| compound | symmetry | case | functional | remark | result |
|---|---|---|---|---|---|
| w-aluminium nitride | - | B replacing N | DD-RSH-CAM | - | no-phonon line energy for hole trapping by the defect in charge state -1 3.49 eV; lattice reorganization energy λ (h⁺ capture, initial q = -1) 0.71 eV; average phonon energy for hole capture in charge state -1 75 meV; lower bound on the HR factor for hole capture at charge -1 9.4; classical barrier for nonradiative hole capture in charge state -1 2.72 eV; vertical emission energy for radiative hole capture by the -1 state 2.78 eV |
| rutile germanium oxide | P4₂/mnm, No. 136 | Zr replacing Ge | DD-RSH-CAM | - | no-phonon line energy for electron trapping by the defect in charge state +1 4.34 eV; lattice reorganization energy λ (e⁻ capture, initial q = +1) 1.53 eV; mean phonon energy Eph for capture of an electron by the +1 charge state 59 meV; lower-bound Huang-Rhys factor for capture of an electron by the defect with charge +1 25.8; classical CC-diagram barrier to nonradiative electron trapping by a defect of charge +1 1.28 eV; vertical emission energy for radiative electron capture by the +1 state 2.80 eV |
| B4 zinc(II) oxide | - | Mn replacing Zn | DD-RSH-CAM | this method missed its lab check on levels | no-phonon line energy for electron trapping by the defect in charge state +1 2.31 eV; lattice reorganization energy λ (e⁻ capture, initial q = +1) 1.41 eV; mean phonon energy Eph for capture of an electron by the +1 charge state 74 meV; lower-bound Huang-Rhys factor for capture of an electron by the defect with charge +1 19.0; classical CC-diagram barrier to nonradiative electron trapping by a defect of charge +1 0.14 eV; vertical emission energy for radiative electron capture by the +1 state 0.90 eV |
| cubic Sc2O3 | Ia-3 | interstitial Li | DD-RSH-CAM | a lower state may be missing; the carriers may be the host's own; this method missed its lab check on levels | no-phonon line energy for hole trapping by the defect in charge state 0 6.44 eV; lattice reorganization energy λ (h⁺ capture, initial q = 0) 1.33 eV; average phonon energy for hole capture in charge state 0 63 meV; lower bound on the HR factor for hole capture at charge 0 21.2; classical barrier for nonradiative hole capture in charge state 0 4.93 eV; vertical emission energy for radiative hole capture by the 0 state 5.12 eV |
| zinc-blende GeSi | F4̄3m, No. 216 | Y replacing Si | r2SCAN with HSE06 band edges | not converged with the cell's size; a charge may not be stable; this method missed its lab check on levels | no-phonon line energy for electron trapping by the defect in charge state 0 0.65 eV; lattice reorganization energy λ (e⁻ capture, initial q = 0) 0.24 eV; mean phonon energy Eph for capture of an electron by the 0 charge state 18 meV; lower-bound Huang-Rhys factor for capture of an electron by the defect with charge 0 13.5; classical CC-diagram barrier to nonradiative electron trapping by a defect of charge 0 0.17 eV; free-to-bound emission linewidth at 300 K (electron capture in charge state 0) 0.27 eV |
| sinoite (disilicon dinitride oxide) | - | Al replacing Si | r2SCAN with HSE06 band edges + a polaron self-interaction correction | this method missed its lab check on levels | no-phonon line energy for electron trapping by the defect in charge state 0 5.19 eV; lattice reorganization energy λ (e⁻ capture, initial q = 0) 0.99 eV; mean phonon energy Eph for capture of an electron by the 0 charge state 95 meV; lower-bound Huang-Rhys factor for capture of an electron by the defect with charge 0 10.4; classical CC-diagram barrier to nonradiative electron trapping by a defect of charge 0 4.44 eV; free-to-bound emission linewidth at 300 K (electron capture in charge state 0) 0.74 eV |
| corundum (aluminium oxide) | - | Mo replacing Al | HSE06 | - | no-phonon line energy for electron trapping by the defect in charge state +1 4.69 eV; lattice reorganization energy λ (e⁻ capture, initial q = +1) 1.11 eV; mean phonon energy Eph for capture of an electron by the +1 charge state 99 meV; lower-bound Huang-Rhys factor for capture of an electron by the defect with charge +1 11.3; classical CC-diagram barrier to nonradiative electron trapping by a defect of charge +1 2.87 eV; vertical emission energy for radiative electron capture by the +1 state 3.57 eV |
| yttrium aluminum nitride (YAl₃N₄) | Cm, No. 8 | Ni replacing Y, ordered alloy | r2SCAN with HSE06 band edges | this method missed its lab check on levels | no-phonon line energy for hole trapping by the defect in charge state -1 2.25 eV; lattice reorganization energy λ (h⁺ capture, initial q = -1) 0.51 eV; average phonon energy for hole capture in charge state -1 73 meV; lower bound on the HR factor for hole capture at charge -1 7.0; classical barrier for nonradiative hole capture in charge state -1 1.48 eV; full width at half maximum of the emission band at 300 K for hole capture at charge -1 0.48 eV |
| gamma-InSe | R3m | interstitial H | r2SCAN+rVV10 with HSE06 band edges | a lower state may be missing | no-phonon line energy for electron trapping by the defect in charge state 0 0.80 eV |
| ZnInGaO4 | R3m | W on Ga's site | DD-RSH-CAM | - | no-phonon line energy for hole trapping by the defect in charge state +2 2.96 eV; lattice reorganization energy λ (h⁺ capture, initial q = +2) 1.10 eV; average phonon energy for hole capture in charge state +2 87 meV; lower bound on the HR factor for hole capture at charge +2 12.6; classical barrier for nonradiative hole capture in charge state +2 0.79 eV; vertical emission energy for radiative hole capture by the +2 state 1.87 eV |
| hexagonal lanthanum(III) oxide | P3̄m1, No. 164 | Pd replacing La | DD-RSH-CAM | a charge may not be stable | no-phonon line energy for hole trapping by the defect in charge state -2 3.82 eV; lattice reorganization energy λ (h⁺ capture, initial q = -2) 2.20 eV; average phonon energy for hole capture in charge state -2 38 meV; lower bound on the HR factor for hole capture at charge -2 57.2; classical barrier for nonradiative hole capture in charge state -2 0.30 eV; vertical emission energy for radiative hole capture by the -2 state 1.62 eV |
| 2H-molybdenum(IV) selenide | - | C replacing Se | r2SCAN+rVV10 with HSE06 band edges | - | no-phonon line energy for hole trapping by the defect in charge state -1 0.82 eV; lattice reorganization energy λ (h⁺ capture, initial q = -1) 0.06 eV; full width at half maximum of the emission band at 300 K for hole capture at charge -1 0.13 eV |
| bromellite (beryllia) | - | Mo in an interstitial position | DD-RSH-CAM | a lower state may be missing; this method missed its lab check on levels | no-phonon line energy for hole trapping by the defect in charge state +1 6.19 eV; lattice reorganization energy λ (h⁺ capture, initial q = +1) 1.50 eV; average phonon energy for hole capture in charge state +1 106 meV; lower bound on the HR factor for hole capture at charge +1 14.1; classical barrier for nonradiative hole capture in charge state +1 3.67 eV; vertical emission energy for radiative hole capture by the +1 state 4.69 eV |
| 2H-tungsten(IV) selenide | P6₃/mmc, No. 194 | P replacing W | r2SCAN+rVV10 with HSE06 band edges | a less sure level; this method missed its lab check on levels | no-phonon line energy for electron trapping by the defect in charge state 0 0.97 eV; lattice reorganization energy λ (e⁻ capture, initial q = 0) 0.04 eV; free-to-bound emission linewidth at 300 K (electron capture in charge state 0) 0.11 eV |
| 2H-molybdenum(IV) sulfide | P6₃/mmc, No. 194 | Ta in an interstitial position | DD-RSH-CAM | a lower state may be missing; a less sure level; a charge may not be stable; this method missed its lab check on levels | no-phonon line energy for hole trapping by the defect in charge state +1 1.03 eV; lattice reorganization energy λ (h⁺ capture, initial q = +1) 0.06 eV; vertical emission energy for radiative hole capture by the +1 state 0.97 eV; full width at half maximum of the emission band at 300 K for hole capture at charge +1 0.13 eV |
| hafnium zirconate | Cmmm, No. 65 | In replacing Hf | HSE06 | a lower state may be missing; a charge may not be stable; not checked against measurements | no-phonon line energy for electron trapping by the defect in charge state 0 4.90 eV; lattice reorganization energy λ (e⁻ capture, initial q = 0) 1.51 eV; mean phonon energy Eph for capture of an electron by the 0 charge state 49 meV; lower-bound Huang-Rhys factor for capture of an electron by the defect with charge 0 30.8; classical CC-diagram barrier to nonradiative electron trapping by a defect of charge 0 1.90 eV; vertical emission energy for radiative electron capture by the 0 state 3.39 eV |
| ζ-niobia | - | Ru replacing Nb | HSE06 | - | no-phonon line energy for hole trapping by the defect in charge state -1 2.33 eV; lattice reorganization energy λ (h⁺ capture, initial q = -1) 0.73 eV; average phonon energy for hole capture in charge state -1 88 meV; lower bound on the HR factor for hole capture at charge -1 8.3; classical barrier for nonradiative hole capture in charge state -1 0.88 eV; vertical emission energy for radiative hole capture by the -1 state 1.60 eV |
| zinc-blende gallium(III) phosphide | F4̄3m, No. 216 | Sb replacing Ga | r2SCAN with HSE06 band edges | - | no-phonon line energy for electron trapping by the defect in charge state +2 1.34 eV; lattice reorganization energy λ (e⁻ capture, initial q = +2) 0.31 eV; mean phonon energy Eph for capture of an electron by the +2 charge state 36 meV; lower-bound Huang-Rhys factor for capture of an electron by the defect with charge +2 8.7; classical CC-diagram barrier to nonradiative electron trapping by a defect of charge +2 0.85 eV; free-to-bound emission linewidth at 300 K (electron capture in charge state +2) 0.32 eV |
| hexagonal boron nitride | - | Zr replacing B | DD-RSH-CAM | this method missed its lab check on levels | no-phonon line energy for hole trapping by the defect in charge state 0 4.41 eV; lattice reorganization energy λ (h⁺ capture, initial q = 0) 0.75 eV; average phonon energy for hole capture in charge state 0 110 meV; lower bound on the HR factor for hole capture at charge 0 6.8; classical barrier for nonradiative hole capture in charge state 0 4.50 eV; vertical emission energy for radiative hole capture by the 0 state 3.67 eV |
| CuAu-I GaAlAs₂ | - | Ru in an interstitial position, ordered alloy | HSE06 | a lower state may be missing; this method missed its lab check on levels | no-phonon line energy for electron trapping by the defect in charge state +1 1.07 eV; lattice reorganization energy λ (e⁻ capture, initial q = +1) 0.21 eV; mean phonon energy Eph for capture of an electron by the +1 charge state 24 meV; lower-bound Huang-Rhys factor for capture of an electron by the defect with charge +1 8.6; classical CC-diagram barrier to nonradiative electron trapping by a defect of charge +1 0.89 eV; vertical emission energy for radiative electron capture by the +1 state 0.86 eV |
| 2H-MoTe2 | P63/mmc | Re on Mo's site | DD-RSH-CAM | - | no-phonon line energy for hole trapping by the defect in charge state 0 0.70 eV; lattice reorganization energy λ (h⁺ capture, initial q = 0) 0.22 eV; average phonon energy for hole capture in charge state 0 15 meV; lower bound on the HR factor for hole capture at charge 0 14.9; classical barrier for nonradiative hole capture in charge state 0 0.25 eV; vertical emission energy for radiative hole capture by the 0 state 0.47 eV |
| tetraboron carbide | Cm, No. 8 | Si in an interstitial position | DD-RSH-CAM | a lower state may be missing; the guest may have taken a host atom's site; this method missed its lab check on levels | no-phonon line energy for hole trapping by the defect in charge state -1 2.25 eV; lattice reorganization energy λ (h⁺ capture, initial q = -1) 0.38 eV; vertical emission energy for radiative hole capture by the -1 state 1.86 eV; full width at half maximum of the emission band at 300 K for hole capture at charge -1 0.44 eV |
| bixbyite In2O3 | Ia-3 | W on In's site, on the 24d site with 6 O neighbours at a mean 2.19 Å | DD-RSH-CAM | a lower state may be missing | no-phonon line energy for hole trapping by the defect in charge state +2 3.14 eV; lattice reorganization energy λ (h⁺ capture, initial q = +2) 1.10 eV; average phonon energy for hole capture in charge state +2 76 meV; lower bound on the HR factor for hole capture at charge +2 14.5; classical barrier for nonradiative hole capture in charge state +2 0.94 eV; vertical emission energy for radiative hole capture by the +2 state 2.04 eV |
| rhombohedral LaAlO3 | R-3c | C on Al's site | HSE06 | a charge may not be stable; this method missed its lab check on levels | no-phonon line energy for hole trapping by the defect in charge state 0 4.23 eV; lattice reorganization energy λ (h⁺ capture, initial q = 0) 2.04 eV; average phonon energy for hole capture in charge state 0 94 meV; lower bound on the HR factor for hole capture at charge 0 21.8; classical barrier for nonradiative hole capture in charge state 0 0.59 eV; vertical emission energy for radiative hole capture by the 0 state 2.19 eV |